Calculated properties

formula; symmetry; functional; remark; result
NpIn2RbBr6; R3; r2SCAN+U; -; "mean Bader basin volume (Rb) 29.1 Å³; mean Bader basin volume (In) 34.0 Å³; mean Bader basin volume (Np) 22.6 Å³; mean Bader basin volume (Br) 43.4 Å³"
Mn8Ta3Si; P3m1; DFT-r2SCAN; -; states at the Fermi level 0.71 per eV per atom
NiCo2Hf; P4/mmm; DFT-r2SCAN; -; "mean Bader basin volume (Hf) 12.0 Å³; mean Bader basin volume (Co) 12.9 Å³; mean Bader basin volume (Ni) 13.3 Å³"
KInSe2; C2/c; r2SCAN+rVV10; -; distance to the next valence band 0.00 eV
Ni(BrO4)2·6H2O; P-3; r2SCAN+rVV10; -; magnetic moment 0.07 μB/atom
Rb2CaSn2Se4; C2/m; r2SCAN+rVV10; -; "mean Bader basin volume (Rb) 28.5 Å³; mean Bader basin volume (Ca) 14.1 Å³; mean Bader basin volume (Sn) 25.4 Å³; mean Bader basin volume (Se) 39.8 Å³"
SnNiF4; P-1; r2SCAN+U; -; "Neel temperature 27 K; mean field temperature 46 K; Curie Weiss temperature -47 K; magnon bandwidth 12 meV; fastest magnon speed 4.8 km/s; slowest magnon speed 2.2 km/s"
Ir6CrMo; P-6m2; DFT-r2SCAN; -; "mean Bader charge (Mo) 1.20 e; mean Bader charge (Cr) 1.14 e; mean Bader charge (Ir) -0.39 e"
CuTa2S4; P3m1; r2SCAN+rVV10; -; "nearest neighbours (Cu–S) 2.18 Å; nearest neighbours (Ta–S) 2.45 Å"
AlLaSi; I4_1md; DFT-r2SCAN; -; "electrons per atom (filled shells, La 5d) 2.3; band centre from the Fermi level (filled shells, La 5d) -2.17 eV; electrons per atom (filled shells, La 4f) 0.1; band centre from the Fermi level (filled shells, La 4f) -2.01 eV; electrons per atom (filled shells, Al 3p) 2.0; band centre from the Fermi level (filled shells, Al 3p) -3.26 eV"
Cu2PdSnSe4; I-42m; DFT-r2SCAN; -; "field gradient Vzz (Cu) -1.39 ×10²¹ V/m²; field gradient's asymmetry (Cu) 0.00; quadrupole coupling size (Cu) 7.40 MHz; highest NQR line (Cu) 3.70 MHz; field gradient Vzz (Sn) -3.00 ×10²¹ V/m²; field gradient's asymmetry (Sn) 0.00"
Cu2BaRbF8; I-4; DFT-r2SCAN; -; "magnetisation 0.064 T; spin polarisation at Fermi level 100 %"
Ga2Sc; Cmmm; DFT-r2SCAN; metallic, and in good metals electrons carry most of the heat; "electronic thermal conductivity by Wiedemann Franz at 300 K 34 W/(m K); bulk over shear modulus 1.36; longitudinal sound speed 5.29 km/s; transverse sound speed 3.22 km/s; mean sound speed 3.56 km/s; Debye temperature 407 K; minimum lattice thermal conductivity 0.96 W/(m K)"
LaRh2Sb2; P4/nmm; DFT-r2SCAN; -; "electrons per atom (filled shells, La 5d) 2.2; band centre from the Fermi level (filled shells, La 5d) -2.45 eV; electrons per atom (filled shells, La 4f) 0.2; band centre from the Fermi level (filled shells, La 4f) -1.77 eV; electrons per atom (filled shells, Rh 4d) 8.5; band centre from the Fermi level (filled shells, Rh 4d) -2.70 eV"
EuVO8Se2; P-1; DFT-r2SCAN; -; electron effective mass 46.00 m_e
Fe2Rh; P-3m1; DFT-r2SCAN; -; "absorption of a small sphere in water (400 to 700 nm) 12 μm²/μm³; absorption of a small sphere in water (700 to 1350 nm) 4.3 μm²/μm³"